DFT results

compound & space group & case & functional & remark & result \\
\hline
Ga dangling bond (backed by three N) with Si in place of the Ga near the interface of SiO2 on GaN(1-100) & - & 0.6 Å from interface 1 on the GaN side & HISS & one site in one model; a hybrid's energy for a metal is a doubtful reference; not checked against measurements & passivation reaction energy (negative if exothermic) exchanging atoms with Si and α-Ga (Fermi level at mid-gap of GaN) -0.01 eV \\
monoclinic gallium(III) oxide & - & Li(i)–C(O), charge 0, spin 1/2, on the O site with 4 Ga at a mean 2.01 Å, about C1 symmetry, nucleus: Ga with 5 O at 1.92 to 2.12 Å and 1 C at 2.23 Å, 2.23 Å from the atom with the most spin & hybrid DFT (HSE06) & this charge is never the stable one & ⁶⁹Ga quadrupolar coupling constant CQ -11.0 MHz; asymmetry parameter η 0.36; ∫(ρ↑ − ρ↓) dV over the atom's Voronoi cell 0.076 electrons; s contribution to the site's PAW-sphere spin magnetisation 0.018 electrons; p-orbital spin population in the atom's PAW sphere 0.034 electrons; d-orbital spin population in the atom's PAW sphere 0.019 electrons \\
molybdenum & Im-3m & (100) cleavage through a layer of substitutional Ga on Mo sites, Ga at the cleaved surface after relaxation, Ga areal density 2.52 nm⁻², i.e. 1 per 4 in-plane primitive cells, uncharged cell, interlayer spacing 1.58 Å at the cut & DFT (r2SCAN) & r2SCAN probably overstates the clean faces' magnetism & QTAIM atomic charge q(Ga) -0.31 e; minimum Ga-Mo distance 2.719 Å; height of gallium relative to the outermost substrate atom 0.17 Å \\
beta-silicon nitride & P6_3/m & Rh(Si), 1×10²⁰ cm⁻³ of defects in the +1 charge state, neglecting phonon-carrier scattering & PBEsol (partly with r2SCAN force constants) + T-matrix and Boltzmann transport & the same calculation in r2SCAN missed its lab check on dopants that give free carriers; the defect's scattering is probably a little low; this method makes the pure crystal's conductivity far too high & average phonon-defect scattering rate at 2 THz 7.3 ns⁻¹; average phonon-defect scattering rate at 3 THz 220 ns⁻¹; average phonon-defect scattering rate at 4 THz 370 ns⁻¹; average phonon-defect scattering rate at 6 THz 160 ns⁻¹; average phonon-defect scattering rate at 8 THz 150 ns⁻¹; average phonon-defect scattering rate at 12 THz 140 ns⁻¹ \\
amorphous oxide of In and Ga in the atomic ratio 1:5 & - & O atom (bonded to 1 In and 2 Ga at 1.84 to 2.24 Å), pristine, quenched model 8 & HSE06 on r2SCAN geometries & such values missed their lab check; a learned potential made the glass & ¹⁷O quadrupolar coupling constant C_Q 5.78 MHz \\
entrance-channel complex of the gas-phase Al(CH3)2Cl + PH3 → Al(CH3)(PH2)Cl + CH4 protolysis & - & singlet state & ωB97X-D3(BJ) & - & Al-C bond length (bond that breaks during the reaction) 1.95 Å; Al-C Mayer bond order (bond broken by the reaction) 1.07; H-P bond length (bond that breaks during the reaction) 1.41 Å; H-P Mayer bond order (bond broken by the reaction) 0.96; r_Al–P (bond formed during the reaction) 2.52 Å; Al–P Mayer BO (bond made in the reaction) 0.46 \\
H-covered Ge(111) with one adatom bound to each topmost Ge & - & etch step (*Ge)GeF3 + HF(g) + H2O(g) → *GeH + GeF4(g) + H2O(g) (HF breaking the last Ge-Ge back bond, with H2O as the proton's relay; once the site has reacted with 2 HF), 1.25 nm² surface cell & r2SCAN+rVV10 & - & vibrational zero-point term in the energy of co-adsorption of both unreacted molecules 0.18 eV \\
fluorinated monoclinic HfO2(-111), with 18.3 F per nm² & - & reaction Hf(THF)2* + 4 F* → Hf vacancy + HfF4(THF)2(g) at a top Hf atom (originally bonded to 6 F; already out on the surface, 6.3 Å from its lattice site), in a rebuilt form of the surface, 1.31 nm² cell & RPBE//r2SCAN+rVV10 & not checked against measurements; the surface has many rebuilt forms, and lower ones may exist; the surface is metastable, as it has a lower form & ΔE_des of the etch product 0.53 eV \\
Zn-Zr co-doped h-BN-like Al0.75Sc0.25N (2.08% Zn, 2.08% Zr of cation sites), constrained to be planar & - & fully relaxed Al34Sc12ZrZnN48 supercell, one special quasi-random structure & r2SCAN+rVV10 & - & effective coordination number of Zr 4.9; d_mean(Zr), bond length 2.092 Å; effective coordination number of N 4.5; d_mean(N), bond length 2.000 Å \\
amorphous In-Ga-Zn-O (In:Ga:Zn = 2:1:2) & - & O atom (bonded to 2 Ga and 1 Zn; 2.66 Å from the defect) at an O vacancy holding one H (charge -1; as H on metal; the missing O was bonded to 3 In and 1 Ga; nearest metals Ga at 1.8 Å, In at 2.2 Å, In at 2.4 Å, In at 2.5 Å and Ga at 3.4 Å) & DFT (r2SCAN) & not checked against measurements; a learned potential made the glass; it may ionize in a larger cell; metals trap two of the electrons, and in HSE06 such forms are almost never as stable as charge +1; without the cell's charged background, about 0.2 eV higher per unit of positive charge; with the core hole its sign may differ & O 1s binding energy shift without final-state effects, relative to the O average in the defect-free film 0.34 eV; initial-state O 1s core-level binding energy shift relative to the same atom in the defect-free structure 0.44 eV \\
(111)-oriented bixbyite Y2O3 fluorinated to 3.1 bridging F per nm² and then covered with 1.0 adsorbed HF per nm² & - & 1.94 nm² surface cell & r2SCAN+rVV10 & - & initial mean Bader charge of surface Y later bonded to 1 added F 2.22 e; mean QTAIM (Bader) atomic charge of surface Y in the modified surface, 1 added F attached 2.25 e; ⟨d⟩ before modification (intact back bonds to F and O, surface Y receiving 1 added F) 2.269 Å; avg. length of intact Y–F/Y–O back bonds, after modification, surface Y with 1 added F 2.309 Å \\
the third intermediate in the aqueous cleavage of the Si-N bond of Si(NH2)2(OH)-NHSiH3 (a cluster model of silicon nitride) by HF2⁻ & - & 2 further explicit waters, etchant at 1 mol/L, associative path; at this point: adduct & ωB97M-V/SMD//B3LYP-D4 & - & bond order (Wiberg) of the Si–N linkage to the departing fragment 0.41; central Si atomic charge (IAO) 1.83 e; IAO atomic charge on the departing N atom -0.96 e \\